First-principles data

Ca2Cu3 [P-3m1] | PBEsol | K<sub>0</sub> 40 GPa
YScInAl intermetallic [P4mm] | PBEsol | cell volume per atom 22.1 Å^3/atom
GeSi2 [P-3m1] | r²SCAN | cell volume per atom 20.9 Å^3/atom
indium gallium telluride InGaTe<sub>3</sub> [Cmc2<sub>1</sub>] | LDA | cell volume per atom 30.9 Å^3/atom
RuAl7 [P-1] | HISS | electronic density of states near the Fermi level (within about 0.2 eV) 0.359 states/eV per atom
Li2CdSnBr6 [R3], +1.5% biaxial strain in the (10-10) plane, other dimensions held | HSE06 | theoretical minimum direct band gap 3.478 eV | ΔE vs. the undeformed cell 2.024 meV per atom | average of the two in-plane principal stresses (tension taken as positive) 0.746 GPa
Mn4Al3Si [P4/mmm], +2.25% biaxial strain in the (001) plane, other dimensions held | PBEsol (remark: without LO-TO splitting) | maximum zone-center phonon frequency (no LO-TO splitting) 341 cm⁻¹
beryllium mercury selenide BeHg<sub>4</sub>Se<sub>5</sub> [I-4], +2% biaxial strain parallel to (001) | vdW-DF2 | ΔE vs. the undeformed cell 2.475 meV per atom | average of the two in-plane principal stresses (tension taken as positive) 0.658 GPa